Simulation summary

W2Mo2STe7 (P1), Sb substituting for Te (site 6 of 7), 1 in 14 by r2SCAN+rVV10 (remark: doubtful: the moment doesn't fit the electron count, so bands are partly filled on this k-mesh) => M$_{tot}$ per cell 0.551 Bohr magnetons, largest single-site spin moment (m$_{max}$) 0.118 Bohr magnetons
VHf$_3$S$_8$ (P2/m), point defect Ta$_{\mathrm{Hf}}$ (site 1 of 3), 1 in every 6 substituted by HSE03 => M$_{tot}$ per cell 2.788 Bohr magnetons, largest single-site spin moment (m$_{max}$) 1.319 Bohr magnetons
Al₂B₅N₇ (R3m, rhombohedral), zinc-for-boron substitution (site 2 of 5), 5% Zn substitution by GGA-PBEsol (remark: doubtful) => M$_{tot}$ per cell 0.122 Bohr magnetons, largest single-site spin moment (m$_{max}$) 0.021 Bohr magnetons
thortveitite-type Sc$_2$Si$_2$O$_7$, point defect Se$_{\mathrm{Sc}}$, 1 in every 8 substituted by HLE17 => M$_{tot}$ per cell 1.007 Bohr magnetons, largest single-site spin moment (m$_{max}$) 0.568 Bohr magnetons
ordered Hf$_{0.5}$Zr$_{0.5}$S$_{1.75}$Se$_{0.25}$ (P3m1), neutral point defect Hf$_{\mathrm{i}}$, simulation box of 48 atoms by rVV10 (remark: doubtful) => M$_{tot}$ per cell 0.415 Bohr magnetons, largest single-site spin moment (m$_{max}$) 0.033 Bohr magnetons
GaIn$_2$P$_3$ (R3), neutral point defect Va$_{\mathrm{Ga}}$ (site 1 of 2), simulation box of 24 atoms by HLE17 (remark: doubtful: the moment doesn't fit the electron count, so bands are partly filled on this k-mesh) => M$_{tot}$ per cell 2.627 Bohr magnetons, largest single-site spin moment (m$_{max}$) 0.375 Bohr magnetons
MnB2SnO6 (R-3), Si substituting for B, 1 in 8 by r2SCAN+rVV10 => M$_{tot}$ per cell 19 Bohr magnetons, largest single-site spin moment (m$_{max}$) 4.382 Bohr magnetons
Mg2SiO4 (Cmc21), Zr substituting for Mg (4-fold site), 1 in 12 by LDA (remark: doubtful: the moment doesn't fit the electron count, so bands are partly filled on this k-mesh) => M$_{tot}$ per cell 1.77 Bohr magnetons, largest single-site spin moment (m$_{max}$) 1.133 Bohr magnetons
ordered Hg$_{0.25}$Zn$_{0.75}$Se$_{0.5}$Te$_{0.5}$ (R3m), point defect Fe$_{\mathrm{Zn}}$ (site 2 of 3), 1 in every 12 substituted by GGA-PBEsol (remark: doubtful: the moment doesn't fit the electron count, so bands are partly filled on this k-mesh) => M$_{tot}$ per cell 3.654 Bohr magnetons, largest single-site spin moment (m$_{max}$) 3.122 Bohr magnetons
CdZn$_2$Te$_3$ (Cmc2$_1$), neutral point defect H$_{\mathrm{i}}$, simulation box of 36 atoms by LDA (remark: doubtful) => M$_{tot}$ per cell 0.500 Bohr magnetons, largest single-site spin moment (m$_{max}$) 0.172 Bohr magnetons
InSc$_3$S$_6$ (R3), point defect As$_{\mathrm{S}}$ (site 2 of 2), with 4.17% arsenic by LDA => M$_{tot}$ per cell 1 Bohr magnetons, largest single-site spin moment (m$_{max}$) 0.639 Bohr magnetons
geikielite (TiMgO$_3$), point defect Au$_{\mathrm{Ti}}$, 1 in every 14 substituted by r2SCAN+rVV10 => M$_{tot}$ per cell 1 Bohr magnetons, largest single-site spin moment (m$_{max}$) 0.424 Bohr magnetons